Simulation summary

When a sheet of niobium diselenide is calculated with DFT (PBE), the frequency of the lowest Γ-point optical mode (negative values denote imaginary frequencies) is 140.2 cm^-1.
When PtPd3Ni2Si3 (space group Amm2, No. 38) (under uniaxial strain of -1% in the [001] direction) is calculated with DFT (PBEsol), the longest Pt bond length in the first coordination shell is 2.424 angstrom and the average lateral strain is 0.401 %.